[HSE12] hexagonal AlPtMg2 [P63/mmc, No. 194], (11-20) surface, 10.9 Å film: electronic density of states near the Fermi level (within about 0.2 eV) = 0.303 states/eV per atom
[HSE06] tetragonal silver tantalate [P4/mbm, No. 127], (101) surface, 4.8 Å film: nearest-neighbor distance averaged over all atoms = 1.952 Å, distance between the top and bottom atomic planes of the slab = 5.063 Å, minimum atomic pair distance r_min = 1.791 Å
[HSE06] hexagonal Au5Ta [P-62m, No. 189], (10-10) surface, 17.1 Å film (remark: doubtful: it includes the strain energy of another functional's geometry): surface energy per unit area = 1.39 J/m^2
[r2SCAN+D3(BJ)] orthorhombic copper metagermanate [Pmma, No. 51], Sb replacing Cu (SbCu), 1 in 8 (remark: not the ground state; doubtful): substitution energy E_sub = 0.19 eV
[HSEsol] Ru2Ta2C3 [P-1]: electronic density of states near the Fermi level (within about 0.4 eV) = 0.276 states/eV per atom
[HSEsol] trigonal Pt3TaSe8 [P-3m1, No. 164]: electronic density of states near the Fermi level (within about 0.4 eV) = 0.161 states/eV per atom
[HSE06] monoclinic PdSr2Ge2 [C2/m, No. 12]: electronic density of states near the Fermi level (within about 0.2 eV) = 0.424 states/eV per atom
[r²SCAN] orthorhombic TiCuGe [Pnma, No. 62], As replacing Ge (AsGe), 12.5% As: cell length a = 6.290 Å, b lattice parameter = 3.761 Å, length of lattice vector c = 7.292 Å, mean dopant–neighbour distance over the 9 closest atoms = 2.561 Å, volume change per atom = 0.039 %
[HSE06] MoZrTi2Se8, sheet: electronic density of states near the Fermi level (within about 0.4 eV) = 0.164 states/eV per atom, spin polarization near E_F = 69.78 %, maximum spin magnetic moment on a single atom = 1.800 μ_B
[vdW-DF-C09] monoclinic Cu3Ni2Pt [Cm, No. 8], (010) surface, 7.8 Å film: electronic density of states near the Fermi level (within about 0.2 eV) = 1.087 states/eV per atom, spin polarization near E_F = -46.89 %, maximum spin magnetic moment on a single atom = 0.580 μ_B
[GGA-PBEsol] orthorhombic NiSr2RaO5 [Immm, No. 71]: electronic density of states near the Fermi level (within about 0.4 eV) = 0.835 states/eV per atom, spin polarization near E_F = -7.73 %, maximum spin magnetic moment on a single atom = 0.105 μ_B
[r2SCAN+D3(BJ)] Sr3Ag8In3 [C2/m], Sn substituting for In (next to 6 Ag and 2 In), 1 in 6 (remark: doubtful: it includes the strain energy of another functional's geometry): substitution energy E_sub = 0.06 eV